Within PBEsol on r2SCAN geometries, nitrogen-site cobalt (Co(N)) in TiAlN2 (space group I41/amd) (alloy with ordered site occupancies) (remark: not checked against measurements) is found to have a solution energy (against bulk Co and N2) of 7.13 eV. The recoil ejection of H from the surface of β-Si3N4(10-10) with 4.5 NH2 and 4.5 NH per nm² (kick along the outward normal to the H atom, which has 1 H-N bond to the surface and is outermost, 1.32 nm² cell at 0 K) was studied in PBEsol on r2SCAN geometries (remark: not checked against measurements), where its frozen-atom removal energy (to take neutral H far away with every atom frozen) equals 5.04 eV. A C atom (in C5H7O; bonded to H and 2 C) of reacted acetylacetone (enol) (split into C5H7O (on Si) and OH (on Si)) on adsorbate-free Si(100) with buckled Si-Si dimers in a p(2×2) arrangement (adsorption density 0.85 nm⁻²) was studied in PBEsol ΔSCF on r2SCAN+rVV10 geometries (remark: other products may be lower; less sure, as electrons probably drifted into a level that the hole pulls down), where its core-level C 1s binding energy (from the vacuum level of the adsorbate-free surface, calibrated to one measured line) equals 289.54 eV. Within r2SCAN with semicore states, an O atom (bonded to 4 In at 2.08 to 2.26 Å) in amorphous In2O3 (defect-free, quenched sample 1) (remark: such values missed their lab check; a learned potential made the glass) is found to have a quadrupole coupling C_Q of ¹⁷O of 2.00 MHz. Within rev-vdW-DF2, SiI2* → SiI* + I* on Ni/Si-terminated NiSi(111) (remark: this method missed its lab check; the saddle has no imaginary mode on a rigid slab; the surface itself rearranges; the barrier may be too low, as DFT didn't follow the whole path) is found to have an energy of the transition state relative to the gas-phase reactant of -2.73 eV. Within ωB97M-V//r2SCAN+rVV10, GeH4/freestanding 1L-MoS2 with V_S in the top S plane at a concentration of 1 per 16 sites of that plane (not dissociated, surface concentration 0.72E14 cm-2) (remark: not checked against measurements) is found to have an adsorption energy (negative if bound) of -0.28 eV. Within ωB97X-D3(BJ), gaseous MoSCl4⁻ (doublet, anion of: tetrachlorosulfidomolybdenum) is found to have a Hirshfeld charge on the Mo atom of 0.50 e, a Hirshfeld charge on the S atom of -0.22 e, a Hirshfeld charge on each Cl atom of -0.32 e, a Hirshfeld spin population on the Mo atom of 0.90, a Hirshfeld spin population on the S atom of -0.10 and a Hirshfeld spin population on each Cl atom of 0.05. Within LAK on r2SCAN geometries, an In atom (bonded to 6 O at 2.07 to 2.41 Å) in a-InGaZnO (In:Ga:Zn = 5:1:3) (quenched structure 4, no defects) (remark: such values missed their lab check, which had only other elements; a learned potential made the glass) is found to have a quadrupole coupling C_Q of ¹¹⁵In of -164 MHz. Within r2SCAN molecular dynamics, the recoil ejection of H from the surface of α-quartz SiO2(0001) with 9.7 geminal silanols per nm² (outermost H atom with 1 H-O bond to the surface, recoil along the outward surface normal, 1.44 nm² cell, 0 K) (remark: not checked against measurements) is found to have an outward kinetic energy left to the H once it has escaped (estimated after a recoil of 7.591 eV) of 0.28 eV and an outward kinetic energy left to the H once it has escaped (estimated after a recoil of 8.298 eV) of 1.19 eV. the Si-N cleavage reaction in silicon nitride wet etching by aqueous OH⁻ (model cluster SiH(OH)2-NHSiH3) (explicit solvation by 3 further H2O, 1 mol dm⁻³ etchant, by an associative mechanism) was studied in r2SCAN-D4/SMD//B3LYP-D4 (remark: this method missed its lab check), where its Gibbs energy of the reactant complex relative to the separated reactants (25 °C) equals -12.5 kJ/mol, its Gibbs energy of the first transition state relative to the separated reactants (Si-O forms and 2 H transfers, 25 °C) equals 35.1 kJ/mol, its Gibbs energy of the first intermediate relative to the separated reactants (adduct, 25 °C) equals 13.6 kJ/mol, its Gibbs energy of the second transition state relative to the separated reactants (H transfer, 25 °C) equals 31.2 kJ/mol, its Gibbs energy of the second intermediate relative to the separated reactants (adduct, 25 °C) equals 28.0 kJ/mol and its Gibbs energy of the product complex relative to the separated reactants (25 °C) equals -46.2 kJ/mol. Within ωB97M-V//ωB97X-D3(BJ), gaseous NbCl4(NHMe) (name: tetrachloro(methylamido)niobium) is found to have a N 2p share of the orbital emptied by vertical ionization of 62 %, a Cl 3p share of the orbital emptied by vertical ionization of 17 %, a H 1s share of the orbital emptied by vertical ionization of 8 %, a Nb 4d share of the orbital emptied by vertical ionization of 7 % and a root-mean-square radius of the orbital emptied by vertical ionization of 1.8 Å. Within r2SCAN+rVV10 on rescaled rev-vdW-DF2 geometries, As in place of one Rh atom 0.2 Å below the Al/Rh-terminated RhAl(110) surface (As relaxes off the site) (remark: the same calculation in rev-vdW-DF2 missed its lab check on pure metals) is found to have a substitution energy (As taken from gaseous AsH3 minus 3/2 H2, Rh returned to solid Rh) of 0.79 eV and a segregation energy (from the like site 4.3 Å deep, negative if this site is favored) of -2.84 eV. adsorbed CH3CH2C(O)CHCHCCH on Mo(110) was studied in detailed balance with unit sticking on r2SCAN+rVV10//rev-vdW-DF2 (remark: the same calculation in rev-vdW-DF2 missed its lab check on binding energies), where its log10 of the desorption rate constant in s⁻¹ (200 °C) equals -51.5, its log10 of the desorption rate constant in s⁻¹ (300 °C) equals -38.8 and its log10 of the desorption rate constant in s⁻¹ (400 °C) equals -30.0. The initial uptake of MoOF4 with no inhibitor on Si(100)-(2×1), with one H on each dimer atom versus amorphous SiO2 with 4.1 OH per nm² (precursor at 10 Pa) was studied in transition-state theory on rev-vdW-DF2//r2SCAN+rVV10 (no better than guessing on published processes) (remark: this method missed its lab check on sticking probabilities; first steps on ideal surfaces, not a film's selectivity; one patch of a glass that a learned potential made; the limits are for a further step that takes 1 s or no time; the slab has a lower form; this approach missed its lab check on selectivity; uptake on H-terminated Si is rough), where its lower limit of log10 of the uptake rate on H-terminated Si over that on SiO2 (250 °C) equals -12.2, its lower limit of log10 of the uptake rate on H-terminated Si over that on SiO2 (400 °C) equals -11.5, its lower limit of log10 of the uptake rate on H-terminated Si over that on SiO2 (550 °C) equals -11.5, its upper limit of log10 of the uptake rate on H-terminated Si over that on SiO2 (250 °C) equals -7.8, its upper limit of log10 of the uptake rate on H-terminated Si over that on SiO2 (400 °C) equals -5.8 and its upper limit of log10 of the uptake rate on H-terminated Si over that on SiO2 (550 °C) equals -4.5. Within LDA on r2SCAN+rVV10 geometries, tetragonal (P4mm) BaTiO3(001) sandwiched between short-circuited Ir(001) electrodes (17 cation planes thick, ending in BaO, fcc Ir strained to fit the film, abrupt single-domain model) (remark: the same calculation in HSE06 missed its lab check; carriers spilled into the film in r2SCAN+rVV10, so barriers and fields reflect a pinned band edge, not the interface) is found to have an electron barrier (interface that the polarization points away from) of -0.29 eV, an electron barrier (interface that the polarization points toward) of 0.50 eV, a hole barrier (interface that the polarization points away from) of 2.08 eV and a hole barrier (interface that the polarization points toward) of 1.30 eV. Within RPBE//rev-vdW-DF2, the reaction Ti(Cp)* + H* → Ti* + CpH* on Al-terminated γ-TiAl(110) (remark: only an estimate, as no saddle converged) is found to have an activation barrier from the separately adsorbed reactants of 2.74 eV. Within r2SCAN+rVV10, the reaction MeSH → CH3S* + H* (by C-H scission; MeSH = methanethiol) on bare Cu(111) (0.88 nm² cell) is found to have a Bader charge of the reacting C atom at the transition state of -0.28 e and a Bader charge of the reacting H atom at the transition state of -0.11 e. an Ir self-adatom on Ir(111) with 25 at.% Ge in the outermost layer was studied in r2SCAN+rVV10 (remark: the added element's arrangement is assumed), where its distance to the nearest Ir atom (at the easiest hop's saddle) equals 2.40 Å, its height above the clean surface's outermost atom (at the easiest hop's saddle) equals 1.68 Å, its Bader charge (at the easiest hop's saddle) equals -0.15 e and its magnitude of its Hirshfeld spin moment (at the easiest hop's saddle) equals 1.07 μB. The band of the O-H stretch of hydrogen-bonded OH bonded to two Al (7 modes per cell) on hydroxyl-terminated α-Al2O3(0001) (15.3 μ-OH/nm²) (lateral cell size 1.4 nm²) was studied in r2SCAN+rVV10, where its mean length of the stretching bonds equals 0.973 Å, its Cartesian force constant between the bond's two atoms (along the bond) equals 43.8 eV/Å² and its hydrogen-bond length from H to O equals 2.08 Å. the homogeneous gas reaction WF6 + SiH2 → W(SiH2F)F5 (bond insertion) was studied in transition-state theory with Eckart tunneling on r2SCAN-D4//ωB97X-D3(BJ) (remark: the same calculation in ωB97M-V missed its lab check on rates; may be far slower at low pressure), where its log10 of the rate constant in cm³ molecule⁻¹ s⁻¹ (100 °C, high-pressure limit) equals -12.3, its log10 of the rate constant in cm³ molecule⁻¹ s⁻¹ (200 °C, high-pressure limit) equals -12.3, its log10 of the rate constant in cm³ molecule⁻¹ s⁻¹ (300 °C, high-pressure limit) equals -12.3 and its log10 of the rate constant in cm³ molecule⁻¹ s⁻¹ (400 °C, high-pressure limit) equals -12.2. breakdown of Ti(NH)I4 already adsorbed on N/Ti-terminated TiN(100) into TiI4* and NH* was studied in harmonic transition-state theory on rev-vdW-DF2 (remark: this method missed its lab check on barriers; the saddle has no imaginary mode on a rigid slab), where its log10 of the forward rate constant in s⁻¹ (200 °C) equals -10.1, its log10 of the forward rate constant in s⁻¹ (300 °C) equals -6.2 and its log10 of the forward rate constant in s⁻¹ (400 °C) equals -3.5. Within r2SCAN+rVV10, polar orthorhombic (Pca21) ZrO2 with Ga on 12.5% of the cation sites and compensating vacancies on 3.12% of the O sites ((111) film at +2% biaxial strain, one quasi-random Zr28Ga4O62 cell) (remark: the polar phase is strongly distorted) is found to have an effective coordination number of Ga of 4.8, a mean bond length of Ga of 1.946 Å, an effective coordination number of Zr of 6.2, a mean bond length of Zr of 2.133 Å, an effective coordination number of O of 3.1 and a mean bond length of O of 2.107 Å. Within a collision-limit estimate on PBE0-D3(BJ) with Lindemann falloff, the gas-phase reaction Co(iPr-amd)2 → Co(CH3CH(CH3)NC(CH3)NCHCH3)(iPr-amd) + CH3 (iPr-amd: N,N'-diisopropylacetamidinate) (remark: not checked against measurements; a ground state's spin is unsure) is found to have a log10 of an upper bound on the rate constant in s⁻¹ (300 °C, in 100 Pa of N2) of -8.4. An O atom (bonded to 1 In, 1 Ga and 1 Zn at 1.89 to 2.12 Å) (the lower in coupling of 2 such) in amorphous In-Ga-Zn oxide (In:Ga:Zn = 2:2:1) (defect-free, quenched sample 6) was studied in LAK on r2SCAN geometries (remark: such values missed their lab check; a learned potential made the glass), where its quadrupole coupling C_Q of ¹⁷O equals 5.19 MHz.